Task: estimate the hybrid DFT (HSE06) result for F at an interstitial site (F(i)) in zinc-blende Ge0.5Si0.5 in F-43m (ordered model, charge -1).
Answer: d(F–Ge) for the 4th–6th nearest Ge atoms 2.93 angstrom and bond-stretching force constant k between F and its 4th through 6th closest Ge atoms 0.7 eV/Å²

Q: What does scalar-relativistic r²SCAN give for the neon–aluminum neutral-atom pair in isolation (lowest electronic state found)?
A: The HOMO energy at 0.4 Å is -5.72 eV, the HOMO energy at 0.45 Å is -5.27 eV, the HOMO energy at 0.5 Å is -4.91 eV, the HOMO energy at 0.6 Å is -4.33 eV, the HOMO energy at 0.7 Å is -4.12 eV and the HOMO energy at 0.8 Å is -3.08 eV.

Task: estimate the DFT (PBEsol) result for Cu3Au-type TaIr3 (remark: not checked against measurements).
Answer: Drude plasma frequency squared, (ħω_p,D)² 29.1 eV²

Q: What does r²SCAN+rVV10 give for the band of the O-H stretch of hydrogen-bonded OH bonded to two Hf (one mode per cell) at the reacting site after the step O-H* + SiMe2(NMe2)2 → O-SiMe2(NMe2)* + HNMe2 on hydroxylated monoclinic HfO2(-111), with 2.3 terminal OH and 2.3 bridging OH per nm² (1.3 nm² cell) (remark: not checked against measurements; the product may have lower forms)?
A: The IR intensity per cell from the dynamic dipole normal to the surface is 25 km/mol.